* Pd2Co (Immm, #71), ↑↓↑↓ spin order: PBEsol mean nearest-neighbor separation 2.620 Å
* Sn2Pb3Si3 (Amm2), +1.5% biaxial strain in the (001) plane, other dimensions held: r2SCAN mean nearest-neighbor separation 2.708 Å, minimum first-shell distance around Pb 2.679 Å, distance from Pb to its farthest first-shell neighbor 2.926 Å
* TaRhCoCd (I-4m2), on the lattice of TaRhCoZn: r2SCAN mean nearest-neighbor separation 2.623 Å, average distance from the Cd site to its 12 nearest neighbors 2.697 Å
* Sc6N (P-31m, #162), at the lattice parameters of Sc6O: r2SCAN mean nearest-neighbor separation 2.221 Å, average distance from the N site to its 6 nearest neighbors 2.221 Å
* Sc2S2Te (Immm, #71), +3% biaxial strain parallel to (001), zero out-of-plane strain: HSE06 mean nearest-neighbor separation 2.656 Å, minimum first-shell distance around Te 2.950 Å, distance from Te to its farthest first-shell neighbor 2.950 Å
* MnAg2BaS4 (I222, #23), [001], [100] shear strain component = +1.5%: PBEsol mean nearest-neighbor separation 2.379 Å, minimum first-shell distance around S 2.193 Å, distance from S to its farthest first-shell neighbor 2.698 Å
* FeNi3 (I4/mmm, #139), at the lattice parameters of Ni3Al: r2SCAN mean nearest-neighbor separation 2.468 Å, average distance from the Fe site to its 12 nearest neighbors 2.499 Å
* MnFeSn (Pnma), -3.6% biaxial strain in the (001) plane, other dimensions held: PBEsol mean nearest-neighbor separation 2.540 Å, minimum first-shell distance around Mn 2.601 Å, distance from Mn to its farthest first-shell neighbor 2.670 Å